DFT results

formula & symmetry & case & theory & remark & quadrupole coupling eQVzz/h of ⁵¹V [MHz] \\
\hline
4H-SiC & P63mc & Ga on Si's site next to vanadium (V, which isn't a vacancy) on Si's site, 4H polytype, charge -1, spin 1/2, on the hexagonal site of Si and the quasi-cubic site of Si, about Cs symmetry, nucleus: V with 4 C at 1.92 to 1.98 Å, part of the defect and with the most spin & DD-PBE0 on HSE06 geometries & not checked against measurements & -5.25 \\